Simulation summary

GGA-PBEsol run on Pb₃Se₂Te(110) surface (I4/mmm), 12.5 Å thick film finished: mean nearest-neighbor separation = 2.945 Å, vertical distance between the film's topmost and bottommost nuclei = 9.835 Å, minimum interatomic distance = 2.863 Å
GGA-PBE run on ordered Si₀.₅Ge₀.₅ (Iba2), tin incorporated on the germanium sublattice, 1 in every 16 substituted finished: substitutional energy = 0.27 eV
r²SCAN+rVV10 run on ordered Mg₀.₅Zn₀.₅O(11-20) surface (R3m), 4.8 Å thick film finished: ionisation energy = 5.62 eV
r²SCAN run on Hf₂ZrSe₄Te₂ (C2/m) (remark: doubtful: it includes the strain energy of another functional's geometry) finished: ΔH_f = -1.37 eV/atom